DFT-PBEsol run on Y2ScIrAl3Sn2 in Amm2, on the lattice of Y2ScIrGa3Sn2 finished: computed band gap = 0.0 eV
PBEsol+D3(BJ) run on La2PbI2 in R-3m, +0.5% biaxial strain in the (001) plane (remark: doubtful: the gap is so narrow that the bands may be inverted) finished: hole mass (harmonic mean over directions) = 0.567 m_e
DFT (LDA) run on CrCo2PtN in P4/mmm (remark: doubtful) finished: energy of formation = -0.3 eV per atom
DFT-PBEsol run on V3Mo3Si2 in R32 finished: computed band gap = 0.0 eV